formula, symmetry, functional, bulk modulus [GPa]
Ta3In2C2, "P-3m1, No. 164", r2SCAN, 170
Mg3Ge3V2O12, I212121, r2SCAN+U, 172
vulcanite CuTe, Pmmn, r2SCAN+rVV10, 29
MgTe, "P4/nmm, No. 129", r2SCAN+rVV10, 18
Sc3Cu4Au, "P4/mmm, No. 123", r2SCAN, 113
YNiSi, "P63/mmc, No. 194", r2SCAN, 113
Ta2O5, "C2/c, No. 15", r2SCAN, 49
SrMn4(PO4)6, "P21, No. 4", r2SCAN+U, 109